low-density amorphous InGaZnO4 (5.53 g/cm³), Ga atom (bonded to 4 O at 1.83 to 1.90 Å) (the 4th highest in coupling of 4 such), undefected host, quenched structure no. 2 | r2SCAN (remark: such values missed their lab check; a learned potential made the glass) | ⁷¹Ga QCC (C_Q): -17.9 MHz | EFG asymmetry parameter η: 0.76